First-principles data

InGaZnO4 (#10), hydrogen–oxygen complex (H_i–O_i), Ga and Zn ordered in rows, charge -1, atom: Ga with 6 O at 1.92 to 2.11 Å, 1.9 Å from the defect | r2SCAN meta-GGA | QTAIM atomic charge of Ga in the ground state 1.97 e | defect-induced change in the Bader charge on gallium 0.04 e